Computed values

We ran GAM on Pt3NiAl4 (space group P4/mmm) and found that its density of states within about 0.4 eV of the Fermi level is 0.402 states/eV per atom.

When Zr2TiSe3Te3 (space group Cm) is calculated with HSE, the density of states within about 0.4 eV of the Fermi level is 0.170 states/eV per atom.

When the (110) surface of HfNbIn (space group I4mm) (12.5 Å film) is calculated with r²SCAN, the mean distance to the nearest neighbour is 2.895 Å, the distance between the film's outermost nuclei is 10.76 Å and the shortest distance between two atoms is 2.820 Å.

When a neutral Nb antisite on the Fe site in YNb2Fe2 (space group I4/mmm) (25-atom supercell) is calculated with HISS, the density of states within about 0.4 eV of the Fermi level is 0.558 states/eV per atom.

When the (100) face of Mg2CdZn2Te5 (space group I-4m2) (8.9-Å-thick slab) is calculated with HSE, the ionization potential is 5.92 eV.

When Ti substituting for Co in CoPt3 (space group Pm-3m) (11.1% Ti) is calculated with r²SCAN, the density of states within about 0.4 eV of the Fermi level is 0.781 states/eV per atom, the spin polarisation near the Fermi level is -14.57 %, the net spin moment of the cell is 23.75 μB and the largest spin moment on one atom is 2.240 μB.

When Mn6CN2 (space group P-31m) is calculated with PBEsol+DMFT, the largest lasting moment of a d shell in the paramagnet is 1.524 μB, the largest instantaneous moment of a d shell is 2.461 μB and the mass enhancement of the quasiparticles is 3.407.

We ran r²SCAN+rVV10 on Lu substituting for Zr in zircon-type ZrSiO4 (1 out of 8) (remark: doubtful) and found that its net spin moment of the cell is 0.217 μB and its largest spin moment on one atom is 0.011 μB.